Calculated properties

Within rev-vdW-DF2 with spin-orbit coupling, a stack of MoSe2, WSe2 and WSe2 (bottom to top) in AbA CaC AcA stacking (sites lettered from the bottom, anions in capitals, strained to a common lattice) (remark: not checked against measurements) is found to have a valence band maximum relative to the vacuum above (at K) of -5.091 eV, a share of the valence band maximum on layer 1 from the bottom of 0.00 %, a share of the valence band maximum on layer 2 from the bottom of 2 %, a share of the valence band maximum on layer 3 from the bottom of 98 %, a conduction band minimum relative to the vacuum above (at 0.56 of the way from Γ to K) of -4.090 eV and a share of the conduction band minimum on layer 1 from the bottom of 40 %.

A substitutional Au dopant adjacent to a substitutional C dopant (Au_{Si}–C_{Si}) in silicon (Si) (charge -1, spin 1, about C3v symmetry, nucleus: Si with 4 Si at 2.35 to 2.38 Å, 5.51 Å from the atom with the most spin, mean of 3 alike) was studied in HSE06, where its net spin on the atom (in its Voronoi cell) equals 0.007 electrons, its net s spin on the atom (in its PAW sphere) equals 0.001 electrons and its net p spin on the atom (in its PAW sphere) equals 0.003 electrons.

An O atom (bonded to 1 In and 2 Ga at 1.81 to 2.15 Å) in amorphous InGaZnO4 of low density (5.24 g/cm³) (defect-free, quenched sample 8) was studied in LAK on r2SCAN geometries (remark: such values missed their lab check; a learned potential made the glass), where its quadrupole coupling C_Q of ¹⁷O equals 3.87 MHz.

the gas-phase reaction Al(OSiMe3)3 → Al(OSiMe3)2 + OSiMe3 was studied in a collision-limit estimate on r2SCAN-D4//PBE0-D3(BJ) (remark: not checked against measurements), where its log10 of an upper bound on the high-pressure rate constant in s⁻¹ (200 °C) equals -38.5, its log10 of an upper bound on the high-pressure rate constant in s⁻¹ (300 °C) equals -28.1 and its log10 of an upper bound on the high-pressure rate constant in s⁻¹ (400 °C) equals -20.9.

The 10 non-hydroxyl O atoms (those within 4 Å of the defect) at interstitial H (charge -1; as a hydroxyl; nearest metals In at 2.5 Å, In at 2.5 Å, In at 2.8 Å, In at 3.0 Å and In at 3.1 Å) in amorphous In-Ga oxide (In:Ga = 3:1) was studied in r2SCAN (remark: not checked against measurements; a learned potential made the glass; it may ionize in a larger cell; metals trap two of the electrons, and in HSE06 such forms are almost never as stable as charge +1; includes a lasting rearrangement of the glass; without the cell's charged background, about 0.2 eV higher per unit of positive charge), where its mean initial-state O 1s binding-energy shift (relative to the same atoms without the defect) equals 0.02 eV.

L12 scandium trialuminide (space group Pm-3m) was studied in r2SCAN (remark: not checked against measurements), where its squared Drude plasma energy equals 35.2 eV².

Within r2SCAN-D4//ωB97X-D3(BJ), the gas-phase dissociative ionization e⁻ + ZrF4(OMe2) → ZrF3(OMe2)⁺ + F + 2 e⁻ (remark: not checked against measurements) is found to have a thermochemical threshold energy at 0 K of 12.50 eV.

Within binary-encounter-Bethe (BEB) theory on Hartree-Fock orbitals with an ωB97M-V threshold, gaseous Rh(PF3)4 (name: tetrakis(trifluorophosphine)rhodium) (remark: not checked against measurements; Hartree-Fock's electronic state may differ from DFT's) is found to have a total electron-impact ionization cross section at 10 eV of 0.156 Å², a total electron-impact ionization cross section at 12 eV of 0.473 Å², a total electron-impact ionization cross section at 15 eV of 1.33 Å², a total electron-impact ionization cross section at 20 eV of 3.35 Å², a total electron-impact ionization cross section at 30 eV of 10.1 Å² and a total electron-impact ionization cross section at 50 eV of 18.2 Å².

Within transition-state theory on rev-vdW-DF2//r2SCAN+rVV10, the etch step *CuCl + *Cl → CuCl2(g) (the Cu is an adatom, and takes Cl from the terrace) on Cl-covered Cu(111) (1.1 Cl atoms per nm² on the terrace) (0.88 nm² cell) (remark: not checked against measurements; a higher saddle may lie on the way; the products lie above the transition state; the saddle may be that of another motion) is found to have a log10 of the rate constant of crossing the barrier in s⁻¹ (25 °C) of 9.4, a log10 of the rate constant of crossing the barrier in s⁻¹ (250 °C) of 10.8 and a log10 of the rate constant of crossing the barrier in s⁻¹ (600 °C) of 11.5.

an adlayer of CH3CH(CH3)O on Al-terminated γ-TiAl(110) (1.37 nm² cell) was studied in rev-vdW-DF2 (remark: not checked against measurements), where its mean formation energy per adsorbate (0.7 per nm², against CH4(g), H2O(g) and H2(g)) equals 0.62 eV, its mean formation energy per adsorbate (1.5 per nm², against CH4(g), H2O(g) and H2(g)) equals 0.64 eV, its mean formation energy per adsorbate (2.2 per nm², against CH4(g), H2O(g) and H2(g)) equals 0.65 eV, its mean formation energy per adsorbate (2.9 per nm², against CH4(g), H2O(g) and H2(g)) equals 0.67 eV, its mean formation energy per adsorbate (3.7 per nm², against CH4(g), H2O(g) and H2(g)) equals 0.66 eV and its mean formation energy per adsorbate (4.4 per nm², against CH4(g), H2O(g) and H2(g)) equals 0.66 eV.

B on Si's site next to a vacancy of O in α-quartz SiO2 (space group P3221) (in its lowest form at each charge) was studied in DD-r2SCAN (remark: not checked against measurements), where its relaxation volume (charge 0) equals -8.7 Å³.

Within PBE0-D3(BJ)//ωB97X-D3(BJ), the electron-attachment-induced fragmentation of vapor-phase SnH2(AsH3) into SnH(AsH3)⁻ and neutral H (remark: not checked against measurements) is found to have a thermochemical threshold energy at 0 K of 1.70 eV.

Within ωB97M-V//ωB97X-D3(BJ), the gas-phase dissociative electron attachment e⁻ + Ru(chd)(CO)2 → Ru(CO)2⁻ + chd (chd: 1,3-cyclohexadiene) (remark: not checked against measurements) is found to have a thermochemical threshold energy at 0 K of 1.52 eV.

polar orthorhombic (Pca21) HfO2 with In on 6.25% of the cation sites and compensating vacancies on 1.56% of the O sites ((111) film at +2% biaxial strain, one quasi-random Hf30In2O63 cell) was studied in r2SCAN+rVV10, where its volume per cation site equals 34.05 Å³, its mean polar displacement of the anions from their fluorite sites equals 0.249 Å and its mean in-plane stress (positive if tensile) equals 6.7 GPa.

Within r2SCAN+rVV10, the reaction Hf-N-H* + AlMe3 → Hf-N-AlMe2* + CH4 (next cycle's ligand exchange; following N-H* + HfCl4 → N-HfCl3* + HCl and then N-HfCl3* + NH3 → N-HfCl2(NH2)* + HCl and then N-HfCl2(NH2)* + NH3 → N-HfCl(NH2)2* + HCl and then N-HfCl(NH2)2* + NH3 → N-Hf(NH2)3* + HCl; the grafted Hf is bonded to one N and two NH2 of the surface) on beta-Si3N4 (0001) surface, 6.0 NH2/nm² + 6.0 NH/nm² (1.50 nm² cell) is found to have a Bader charge of the reacting N atom at the transition state of -1.59 e, a Bader charge of the reacting H atom at the transition state of 0.39 e, a Bader charge of the reacting Al atom at the transition state of 2.44 e and a Bader charge of the reacting C atom at the transition state of -0.45 e.

the gas-phase reaction CH3NHCH2CH2N(CH3)CH3 → CH3N(CH2)CH3 + CH3NHCH2 was studied in PBE0-D3(BJ) (remark: not checked against measurements), where its reaction enthalpy at 298 K equals 282.2 kJ/mol and its reaction entropy at 298 K and 1 bar equals 199 J/(mol K).